[r2SCAN+rVV10] t-phase ZrO2 (P42/nmc) with 18.8% Gd (cation-site basis) and 4.69% compensating O vacancies (O-site basis), 0 GPa, Zr26Gd6O61 quasirandom supercell, single configuration (remark: the tetragonal cell is distorted, and is tetragonal only on average; nearer to cubic than to tetragonal): mean Born effective charge of Gd = 4.04 e, mean Born effective charge of Zr = 5.37 e, mean Born effective charge of O = -2.69 e
[optB88-vdW//rev-vdW-DF2] the reaction Ta(NH3)Cl3* → TaCl3* + NH3* on N-terminated ε-TaN(10-11) (remark: the same calculation in rev-vdW-DF2 missed its lab check): activation barrier from the adsorbed reactant = 0.92 eV
[DFT-HSE06] a Si dangling bond (backed by two O and one Si) with B in place of the Si near the interface of SiO2 on Si0.75Ge0.25(110) strained to Si, 1.4 Å into the amorphous SiO2 from interface 1 (remark: one site in one model; shallow levels aren't counted): stable charge across the gap of Si0.75Ge0.25 = 0.00 e
[ωB97M-V/SMD//B3LYP-D4] the aqueous cleavage of the Si-N bond of Si(OH)3-N(CH3)2 (a cluster model of SiCN) by water, 3 further explicit waters, in pure water, associative path (remark: this method missed its lab check): electronic energy of the reactant complex relative to the separated reactants = -59.3 kJ/mol, electronic energy of the first transition state relative to the separated reactants (Si-O forms and 2 H transfers) = -11.4 kJ/mol, electronic energy of the intermediate relative to the separated reactants (adduct) = -83.2 kJ/mol, electronic energy of the second transition state relative to the separated reactants (Si-N breaks and H transfer) = -61.3 kJ/mol, electronic energy of the product complex relative to the separated reactants = -110.9 kJ/mol
[RPBE//rev-vdW-DF2] the reaction CH2CHCH2* → CH2CCH2* + H* on Si-terminated MnP-type RhSi(011) (axes b < a < c) (remark: not checked against measurements): reaction energy (each species adsorbed separately) = 0.63 eV
[r2SCAN+rVV10] Hf-doped wurtzite AlN with Hf on 6.25% of cation sites and charge-compensating vacancies on 2.08% of cation sites, (0001) film, +1% biaxial strain, one Al44Hf3N48 SQS: density = 3.839 g/cm³, effective polar phonon frequency (perpendicular to c) = 636 cm-1, effective polar phonon frequency (along c) = 568 cm-1
[rev-vdW-DF2//r2SCAN+rVV10] bulk GaF3 [R-3c], etch reaction GaF3(s) + 3 Hacac(g) → Ga(acac)3(g) + 3 HF(g) (remark: only r2SCAN+rVV10 has a lab check's verdict): overall reaction energy per atom removed = 1.32 eV
[r2SCAN+rVV10] amorphous Al2O3 with 7.2 F per nm², with adsorbed HfCl4, undissociated, 0.90 molecules/nm² (remark: not checked against measurements; one small patch, and a learned potential made the glass; the surface is metastable, as it has a lower form; at best metastable, as a reacted form is lower in r2SCAN+rVV10): adsorption energy (negative if bound) = -1.55 eV
[optB88-vdW on rev-vdW-DF2 geometries] clean W(110), ordered monolayer of the thiol C8H18S (R-SH → RS* + ½ H2, R = octyl), grafting density 3.54 molecules/nm², 1 per simulation cell (remark: not checked against measurements; noisy by about 0.05 eV): work function of the uncoated surface = 5.06 eV
[r2SCAN + Landauer transport] the Lu-rich antiphase boundary on (1 0 0) with displacement vector 1/2[1 -1 0] in L12 Al3Lu (remark: this method missed its lab check on pure metals' clean boundaries): specific resistance = 2.62 fΩ m², mean electron reflection probability = 60.1 %, Landauer conductance per area = 0.2292 ×10¹⁵ S/m²
[ωB97M-V/SMD//B3LYP-D4] aqueous Ge-Si scission with HF2⁻ as the etching species (GeH(SiH3)2-SiH3 cluster for SiGe), 1 M etchant, +3 explicit H2O, direct reaction, no adduct formed (remark: this method missed its lab check; ωB97M-V's barriers for Ge and SiGe are far above those from measured etch rates): Gibbs energy barrier at 25 °C (largest rise from the reactants or any minimum reached first) = 167.3 kJ/mol, log10 of the Eyring rate per bond in s⁻¹ (25 °C, 1 mol/L of etchant) = -16.5, log10 of the second-order Eyring rate constant per bond in L mol⁻¹ s⁻¹ (25 °C, dilute limit) = -16.5
[DFT-r2SCAN] amorphous phase of In-Ga-Zn-O with 3:1:2 cation stoichiometry, O atom (bonded to 1 In, 1 Ga and 3 Zn; to 1 Ga and 3 Zn without the defect; 3.02 Å from the defect) at an O vacancy (charge 0; the missing O was bonded to 1 In, 2 Ga and 1 Zn; nearest metals In at 1.7 Å, Ga at 2.0 Å, Zn at 2.1 Å, Ga at 2.2 Å and In at 3.7 Å) (remark: not checked against measurements; a learned potential made the glass; it may ionize in a larger cell; with the core hole its sign may differ): initial-state O 1s binding-energy shift (relative to its element's mean in the defect-free film) = -0.37 eV, initial-state O 1s binding-energy shift (relative to the same atom without the defect) = 0.31 eV
[transition-state theory on r2SCAN+rVV10 (no better than guessing on published processes)] pair of bare Ru(0001) and, as its reference, amorphous SiO2 with 4.1 OH/nm², initial uptake of (2,4-dimethylpentadienyl)(ethylcyclopentadienyl)ruthenium after the inhibitor aniline (100 Pa; a layer with a one-molecule gap in each cell wherever it stays), precursor pressure at the surface 10 Pa (remark: this method missed its lab check on sticking probabilities; first steps on ideal surfaces, not a film's selectivity; one patch of a glass that a learned potential made; the slab has a lower form; this approach missed its lab check on selectivity; uptake on Ru(0001) may be too high; uptake on SiO2 is rough): log10 of the uptake rate on Ru(0001) over that on SiO2 (250 °C) = 7.1, log10 of the uptake rate on Ru(0001) over that on SiO2 (350 °C) = 5.8
[DFT-r2SCAN] Rh [Fm-3m], free-standing 1.1 nm thick (111) film, 5 atomic layers, with 8 O atoms/nm² adsorbed in an ordered layer on the top face, 300 K, current along [10-1], by projection on atomic spheres (remark: magnetic here, unlike the bulk, perhaps spuriously; functionals differ widely on its moments): share of the ballistic conductance (on the adsorbed O) = 1.2 %, share of the ballistic conductance (layer 1 from the top) = 17.7 %, share of the ballistic conductance (layer 2 from the top) = 19.8 %, share of the ballistic conductance (layer 3 from the top) = 18.1 %, share of the ballistic conductance (layer 4 from the top) = 21.0 %, share of the ballistic conductance (layer 5 from the top) = 22.2 %
[transition-state theory on r2SCAN+rVV10] bare Ru(0001), (cyclopentadienyl)tris(dimethylamido)hafnium adsorbed on a full inhibitor layer of N,N-dimethylaniline (bound by PhNMe2 → C8H10N* + ½ H2; 1.9 per nm²), 1.57 nm² cell (remark: not checked against measurements; with estimated vibrations): Arrhenius activation energy of molecular desorption (250 °C) = 0.75 eV, log10 of the prefactor of molecular desorption in s⁻¹ (250 °C) = 19.1, log10 of the rate constant of molecular desorption in s⁻¹ (150 °C) = 10.1, log10 of the rate constant of molecular desorption in s⁻¹ (250 °C) = 11.9, log10 of the rate constant of molecular desorption in s⁻¹ (350 °C) = 13.0
[optB88-vdW//rev-vdW-DF2] Mo(NH)I3* + H* → Mo(NH)I2* + HI* on the Mo/N-terminated β-Mo2N(001) surface (remark: the same calculation in rev-vdW-DF2 missed its lab check; the program warned about an electronic state; close to its periodic image, so may depend on the cell's size; only an estimate, as no saddle converged): activation barrier from the separately adsorbed reactants = 2.35 eV